First-principles data

aluminum nitride (AlN), pair made of a lithium atom occupying an aluminum lattice site and a carbon atom occupying a nitrogen lattice site, charge 0, spin 1/2, about Cs symmetry, nucleus: Al with 3 N at 1.84 to 2.01 Å, 1 C at 1.90 Å and 2 Al at 2.53 Å, 1.9 Å from the atom with the most spin by PBEsol on HSE06 geometries (remark: this charge is never the stable one) -> quadrupole coupling eQVzz/h of ²⁷Al 17.1 MHz, net spin on the atom (in its Voronoi cell) 0.006 electrons
sapphire (Al2O3), pair made of a fluorine atom occupying an oxygen lattice site and a calcium atom occupying an aluminum lattice site, charge -1, spin 1/2, about C1 symmetry, nucleus: Al with 5 O at 1.83 to 2.03 Å, with the most spin by r²SCAN on HSE06 geometries (remark: this charge is never the stable one) -> quadrupole coupling eQVzz/h of ²⁷Al -9.04 MHz, net spin on the atom (in its Voronoi cell) 0.321 electrons